1. monoclinic Mn3Fe(PO4)4 [Cm, monoclinic]: r2SCAN+U N_v at room temperature 1.6e+20 cm⁻³, valence-band separation E_v1 − E_v2 within the VBM spin channel 0.17 eV, separation of the valence-band edges of the two spin channels 0.00 eV